Simulation summary

Nb3W2V [P4/mmm] was studied in SevenNet-0 (machine-learned potential), where its cell volume per atom equals 16.7 Å³/atom. Within DFT (LDA), V2GaC [R3m] (remark: doubtful: it includes the strain energy of another functional's geometry) is found to have an E_f of -0.57 eV/atom. GaPSiS [P3m1] was studied in HSE06+D3(BJ), where its calculated min. direct gap equals 2.798 eV. Within PET-OMAD-S (machine-learned potential), MgCdZnSe3 [Cm] is found to have a bulk modulus B of 52 GPa.